{"formula": "Si2N2O", "sg": "Cmc21", "case": "C on N's site, charge +1, C1 symmetry, atom: the defect's C, with 3 Si as neighbours", "xc": "PBEsol at r²SCAN's lattice", "Einstein wavenumber ν̃_E in the stiffest direction with the remaining atoms held fixed [cm^-1]": 869}
{"formula": "2H-WS2", "sg": "P63/mmc", "case": "Cl on S's site next to N on S's site, 2H polytype, at the measured lattice, charge 0, C3v symmetry, atom: the defect's N, with 3 W as neighbours", "xc": "r2SCAN", "Einstein wavenumber ν̃_E in the stiffest direction with the remaining atoms held fixed [cm^-1]": 620, "second-highest vibrational wavenumber from the single-atom partial Hessian (all other atoms frozen) [cm^-1]": 614, "lowest principal Einstein frequency of the atom with the rest of the lattice held fixed [cm^-1]": 558}
{"formula": "4H-SiC", "case": "pair made of phosphorus on the carbon site and oxygen at an interstitial site, 4H polytype, charge -1, Cs symmetry, atom: the defect's O, with 3 Si as neighbours", "xc": "r2SCAN", "remark": "the structure may be metastable in r2SCAN", "Einstein wavenumber ν̃_E in the stiffest direction with the remaining atoms held fixed [cm^-1]": 822, "second-highest vibrational wavenumber from the single-atom partial Hessian (all other atoms frozen) [cm^-1]": 735, "lowest principal Einstein frequency of the atom with the rest of the lattice held fixed [cm^-1]": 528}
{"formula": "beta-Ga2O3", "sg": "C2/m", "case": "C on O's site next to C on O's site, charge -2, at a 3-fold site of O, Ci but nearly C2h symmetry, atom: the other of the defect's two C, with 1 C and 3 Ga as neighbours", "xc": "r2SCAN", "Einstein wavenumber ν̃_E in the stiffest direction with the remaining atoms held fixed [cm^-1]": 787, "second-highest vibrational wavenumber from the single-atom partial Hessian (all other atoms frozen) [cm^-1]": 762, "lowest principal Einstein frequency of the atom with the rest of the lattice held fixed [cm^-1]": 727}
{"formula": "diamond cubic Si", "sg": "Fd-3m", "case": "Ge on Si's site next to interstitial Si, charge +2, C2v symmetry, atom: the defect's Si, with 9 Si and 1 Ge as neighbours", "xc": "r2SCAN", "Einstein wavenumber ν̃_E in the stiffest direction with the remaining atoms held fixed [cm^-1]": 243, "second-highest vibrational wavenumber from the single-atom partial Hessian (all other atoms frozen) [cm^-1]": 240, "lowest principal Einstein frequency of the atom with the rest of the lattice held fixed [cm^-1]": 240, "Einstein frequency along the stiffest axis (all other atoms fixed, 64-site supercell, single k-point) [cm^-1]": 244}
{"formula": "monoclinic HfO2", "sg": "P21/c", "case": "N on O's site next to a vacancy of O, charge +3, at a 3-fold site of O, C1 symmetry, atom: the defect's N, with 1 O and 3 Hf as neighbours", "xc": "RPBE at r²SCAN's lattice", "Einstein wavenumber ν̃_E in the stiffest direction with the remaining atoms held fixed [cm^-1]": 656}
{"formula": "zircon-type HfSiO₄", "case": "pair made of boron on the silicon site and hydrogen at an interstitial site, charge 0, C1 symmetry, atom: the defect's H, with 1 O and 1 Hf as neighbours", "xc": "r2SCAN", "Einstein wavenumber ν̃_E in the stiffest direction with the remaining atoms held fixed [cm^-1]": 3540, "second-highest vibrational wavenumber from the single-atom partial Hessian (all other atoms frozen) [cm^-1]": 975, "lowest principal Einstein frequency of the atom with the rest of the lattice held fixed [cm^-1]": 587}
{"formula": "α-Al₂O₃", "case": "pair made of carbon on the aluminum site and magnesium on the aluminum site, charge 0, C1 symmetry, atom: the defect's C, with 3 O as neighbours", "xc": "r2SCAN", "Einstein wavenumber ν̃_E in the stiffest direction with the remaining atoms held fixed [cm^-1]": 1290, "second-highest vibrational wavenumber from the single-atom partial Hessian (all other atoms frozen) [cm^-1]": 1194, "lowest principal Einstein frequency of the atom with the rest of the lattice held fixed [cm^-1]": 721}
{"formula": "AlN", "case": "pair made of oxygen on the nitrogen site and an aluminum vacancy defect, charge -2, Cs symmetry, atom: the defect's O, with 3 Al as neighbours", "xc": "RPBE at r²SCAN's lattice", "Einstein wavenumber ν̃_E in the stiffest direction with the remaining atoms held fixed [cm^-1]": 615}
{"formula": "HfZrO₄", "sg": "No. 7", "case": "pair made of aluminum on the hafnium site and hydrogen at an interstitial site, polar orthorhombic phase, Hf and Zr in alternate (001) planes, charge 0, C1 symmetry, atom: the defect's H, with 1 O, 1 Zr and 1 Hf as neighbours", "xc": "r2SCAN", "Einstein wavenumber ν̃_E in the stiffest direction with the remaining atoms held fixed [cm^-1]": 3389, "second-highest vibrational wavenumber from the single-atom partial Hessian (all other atoms frozen) [cm^-1]": 1065, "lowest principal Einstein frequency of the atom with the rest of the lattice held fixed [cm^-1]": 600}
{"formula": "monoclinic ZrO2", "sg": "P21/c", "case": "C on O's site next to Si on Zr's site, charge +4, at a 3-fold site of O, C1 symmetry, atom: the defect's Si, with 4 O and 1 C as neighbours", "xc": "r2SCAN", "Einstein wavenumber ν̃_E in the stiffest direction with the remaining atoms held fixed [cm^-1]": 648, "second-highest vibrational wavenumber from the single-atom partial Hessian (all other atoms frozen) [cm^-1]": 540, "lowest principal Einstein frequency of the atom with the rest of the lattice held fixed [cm^-1]": 466}
{"formula": "alpha-quartz SiO₂", "sg": "No. 154", "case": "fluorine on the oxygen site, charge +1, C1 symmetry, atom: the defect's F, with 2 Si as neighbours", "xc": "HSE06 at r²SCAN's lattice", "Einstein wavenumber ν̃_E in the stiffest direction with the remaining atoms held fixed [cm^-1]": 546}